| Formula | Space group | System | Functional | Computed bandgap [eV] |
|---|---|---|---|---|
| half-Heusler BiNiY(110) surface | - | 13.5-Å-thick slab | PW91 | 0.00 |
| PtIrSi2(010) surface | P21/m | 7.1-Å-thick slab | optB88-vdW | 0.00 |
| ordered Ge0.25Si0.75O2 | Immm | - | DFT (LDA) | 3.92 |
| SnGe3Se2Te2 | Cm | - | HSE06@PBE | 0.58 |